Calculated properties

DFT (PBEsol) run on Zn5SeTe4 [#8], [001] axis strained uniaxially by +2% finished: hole eff. mass (directional harmonic avg.) = 0.185 m₀, elastic strain energy = 2.605 meV atom⁻¹, uniaxial stress (tension positive) = 1.641 GPa
DFT (r2SCAN) run on Ca4MgCdP2As2 [#8] finished: hole eff. mass (directional harmonic avg.) = 0.620 m₀
AM05 run on chalcopyrite CuBSe2, at 6 gigapascals finished: hole eff. mass (directional harmonic avg.) = 0.354 m₀
TASK run on C8H8N2O2 [#15], at 3 gigapascals (remark: doubtful) finished: hole eff. mass (directional harmonic avg.) = 2.965 m₀
r2SCAN+D3(BJ) run on carbon ditelluride (CTe2) [#60] (remark: doubtful) finished: hole eff. mass (directional harmonic avg.) = 0.392 m₀
DFT (r2SCAN) run on C24H56BiI9N4 [P-1] (remark: doubtful: the cell isn't fully relaxed) finished: hole eff. mass (directional harmonic avg.) = 2.829 m₀
DFT (PBEsol) run on AgBi3S5 [C2/m], +1.5% biaxial strain in the (100) plane (remark: doubtful) finished: hole eff. mass (directional harmonic avg.) = 0.554 m₀
LAK run on Ba2MgMoO6 [#225] (remark: doubtful) finished: hole eff. mass (directional harmonic avg.) = 1.808 m₀
DFT (PBEsol) run on La2MoO6 [#121] (remark: doubtful) finished: hole eff. mass (directional harmonic avg.) = 2.115 m₀
r2SCAN+D3(BJ)-ATM run on C10H6Cl2N2S2 [#2] (remark: doubtful) finished: hole eff. mass (directional harmonic avg.) = 6.192 m₀
GLLB-SC run on MgZn5S6 [P3m1] finished: hole eff. mass (directional harmonic avg.) = 0.563 m₀
TASK run on CaNbVO6 [#8], +4.5% shear deformation between [010] and [100] (remark: doubtful) finished: hole eff. mass (directional harmonic avg.) = 3.877 m₀
DFT (PBEsol) run on Cs2NiIClBr2 [#6] (remark: doubtful) finished: hole eff. mass (directional harmonic avg.) = 4.927 m₀
TASK run on barium lithium orthosilicate (Li2BaSiO4) [#121], +1% isotropic strain within the (100) plane (remark: doubtful) finished: hole eff. mass (directional harmonic avg.) = 1.287 m₀
MGGAC run on Sr5N2Se2 [#12], at 8 gigapascals finished: hole eff. mass (directional harmonic avg.) = 1.021 m₀
WC run on orthorhombic tridymite (silicon(IV) oxide) [#20], +2% uniaxial deformation along [100], cell otherwise fixed (remark: doubtful) finished: hole eff. mass (directional harmonic avg.) = 2.442 m₀
DFT (PBEsol) run on BaSr2Lu2O6 [#139], at the lattice parameters of BaSr2Sc2O6 finished: hole eff. mass (directional harmonic avg.) = 2.031 m₀
MS0 run on MgBeSi2P4 [I-4] finished: hole eff. mass (directional harmonic avg.) = 0.449 m₀
TASK run on Ag2Zn2AlGaTe6 [#1] (remark: doubtful) finished: hole eff. mass (directional harmonic avg.) = 0.652 m₀
DFT (r2SCAN) run on Na2CdBr4 [#65], [001] axis strained uniaxially by -2.25% (remark: doubtful) finished: hole eff. mass (directional harmonic avg.) = 1.613 m₀
LAK run on ferroelectric lithium metatantalate [#161] (remark: doubtful) finished: hole eff. mass (directional harmonic avg.) = 1.969 m₀
DFT-LDA run on ScHI2 [#160], +3% shear deformation between [1-100] and [0001] finished: hole eff. mass (directional harmonic avg.) = 1.151 m₀, elastic strain energy = 0.571 meV atom⁻¹, stress in shear = 0.290 GPa
DFT-LDA run on CsRbH2Cl4 [#97], at 0.5 gigapascals (remark: doubtful) finished: hole eff. mass (directional harmonic avg.) = 1.385 m₀
SG4 run on CuLi2IrH6 [#164] finished: hole eff. mass (directional harmonic avg.) = 0.702 m₀, Hill shear modulus = 16.90 GPa, E_VRH = 44.48 GPa, C11 = 70.91 GPa, C12 = 13.63 GPa